LaIrSn3 (space group I4mm, #107), (100) facet, 4.8 Å film | optPBE-vdW | mean density of states in a window of roughly ±0.2 eV centred on EF: 0.885 states/eV per atom
A15 Mo3Ir | DFT-PBEsol | mean density of states in a window of roughly ±0.4 eV centred on EF: 1.039 states/eV per atom